Computed values

- In7P4As2Sb (space group Cm): SevenNet-l3i5 (machine-learned potential) heat of formation -0.21 eV/atom
- YNbO4 (space group Cmmm): HSE06@PBE calculated bandgap 4.29 eV; vs expt.: YNbO4 (C2/c): optical gap 4.4 eV (luminescence excitation spectrum)